Calculations on Be6B [R-3] with r2SCAN yield a heat of formation of 0.28 eV atom⁻¹. Experiment gives MgS (Fm-3m) a formation enthalpy of -79.4 kcal/mol, or -1.72 eV/atom (298 K). Calculations on rock-salt magnesium sulphide with HSE06 yield a heat of formation of -1.59 eV atom⁻¹. With r2SCAN+rVV10, we obtain for Cu2TlSbSe4 [P3121] a heat of formation of -0.21 eV atom⁻¹. With r2SCAN, we obtain for Pd3Te2 [Cmcm] a heat of formation of -0.34 eV atom⁻¹.